First-principles data

Tl2ZnSnS4 (space group I-42m)
functional: r2SCAN + spin-orbit coupling
valence-band spin splitting: 0.00 meV
conduction-band spin splitting: 0.00 meV
spin-splitting coefficient α for conduction electrons: 0.09 eV Å

ordered Na0.25Li0.75PaO3 (space group Im-3, no. 204)
functional: r2SCAN + spin-orbit coupling
valence-band spin splitting: 0.00 meV
valence-band spin-splitting strength αv: 0.00 eV Å
conduction-band spin splitting: 0.00 meV
spin-splitting coefficient α for conduction electrons: 0.00 eV Å

RbVCl6 (space group C2/m)
functional: r2SCAN + spin-orbit coupling
valence-band spin splitting: 0.00 meV
valence-band spin-splitting strength αv: 0.00 eV Å
conduction-band spin splitting: 0.00 meV
spin-splitting coefficient α for conduction electrons: 0.00 eV Å

copper zinc tin sulfide (space group P-42c, no. 112)
functional: r2SCAN + spin-orbit coupling
valence-band spin splitting: 0.00 meV
valence-band spin-splitting strength αv: 0.05 eV Å
conduction-band spin splitting: 0.00 meV
spin-splitting coefficient α for conduction electrons: 0.08 eV Å

Sr5GeBi2 (space group Pnma, no. 62)
functional: r2SCAN + spin-orbit coupling
valence-band spin splitting: 0.00 meV
valence-band spin-splitting strength αv: 0.00 eV Å
conduction-band spin splitting: 0.00 meV
spin-splitting coefficient α for conduction electrons: 0.00 eV Å

lanthanum copper oxyselenide (space group P4/nmm, no. 129)
functional: r2SCAN + spin-orbit coupling
valence-band spin splitting: 0.00 meV
valence-band spin-splitting strength αv: 0.00 eV Å
conduction-band spin splitting: 0.00 meV
spin-splitting coefficient α for conduction electrons: 0.00 eV Å

Ba3Al2Se6 (space group C2/c)
functional: r2SCAN + spin-orbit coupling
valence-band spin splitting: 0.00 meV
valence-band spin-splitting strength αv: 0.00 eV Å
conduction-band spin splitting: 0.00 meV
spin-splitting coefficient α for conduction electrons: 0.00 eV Å

C20H14N2O2 (space group P21/c, no. 14)
functional: r2SCAN + spin-orbit coupling
valence-band spin splitting: 0.00 meV
valence-band spin-splitting strength αv: 0.00 eV Å
conduction-band spin splitting: 0.00 meV
spin-splitting coefficient α for conduction electrons: 0.00 eV Å

ordered Rb1.5K0.5AgP (space group Pm, no. 6)
functional: r2SCAN + spin-orbit coupling
valence-band spin splitting: 0.00 meV
conduction-band spin splitting: 0.00 meV
spin-splitting coefficient α for conduction electrons: 0.07 eV Å

Fr3K(SeO3)2 (space group P-3m1)
functional: r2SCAN + spin-orbit coupling
valence-band spin splitting: 0.00 meV
valence-band spin-splitting strength αv: 0.00 eV Å
conduction-band spin splitting: 0.00 meV
spin-splitting coefficient α for conduction electrons: 0.00 eV Å

C10H9Cl2NO3 (space group P-1, no. 2)
functional: r2SCAN + spin-orbit coupling
valence-band spin splitting: 0.00 meV
valence-band spin-splitting strength αv: 0.00 eV Å
conduction-band spin splitting: 0.00 meV
spin-splitting coefficient α for conduction electrons: 0.00 eV Å

silver pyrotungstate (space group P-1, no. 2)
functional: r2SCAN + spin-orbit coupling
valence-band spin splitting: 0.00 meV
valence-band spin-splitting strength αv: 0.00 eV Å
conduction-band spin splitting: 0.00 meV
spin-splitting coefficient α for conduction electrons: 0.00 eV Å

C12H6N4O2S2 (space group P21/c, no. 14)
functional: r2SCAN + spin-orbit coupling
valence-band spin splitting: 0.00 meV
valence-band spin-splitting strength αv: 0.00 eV Å
conduction-band spin splitting: 0.00 meV
spin-splitting coefficient α for conduction electrons: 0.00 eV Å

Ba3Lu2O5S (space group P4/mmm)
functional: r2SCAN + spin-orbit coupling
valence-band spin splitting: 0.00 meV
valence-band spin-splitting strength αv: 0.00 eV Å
conduction-band spin splitting: 0.00 meV
spin-splitting coefficient α for conduction electrons: 0.00 eV Å

Tl2HfBr5Cl (space group I4mm, no. 107)
functional: r2SCAN + spin-orbit coupling
valence-band spin splitting: 0.00 meV
ΔSO (conduction band): 0.16 eV
conduction-band spin splitting: 0.00 meV

Ga2Se2S (space group Cc, no. 9)
functional: r2SCAN + spin-orbit coupling
valence-band spin splitting: 11 meV
valence-band spin-splitting strength αv: 0.14 eV Å
conduction-band spin splitting: 0.00 meV
spin-splitting coefficient α for conduction electrons: 0.19 eV Å